DFT results

Task: estimate the HSE06 on r2SCAN geometries result for an In atom (bonded to 5 O at 2.07 to 2.27 Å) in a-InGaZnO4 at a low density of 5.53 g/cm³ (pristine, quenched model 8) (remark: such values missed their lab check, which had only other elements; a learned potential made the glass).
Answer: QCC C_Q for In-115 179 MHz

Task: estimate the DFT (r2SCAN) result for an In atom (bonded to 6 O; 3.82 Å from the defect) at interstitial H (charge +1; as a hydroxyl; nearest metals In at 2.5 Å, In at 2.6 Å, In at 2.9 Å, In at 3.1 Å and In at 3.3 Å) in In2O3 in the amorphous state (remark: such values missed their lab check, which had only other elements; a learned potential made the glass; the structure isn't a minimum in HSE06).
Answer: QCC C_Q for In-115 -184 MHz and quadrupolar asymmetry parameter ηQ 0.71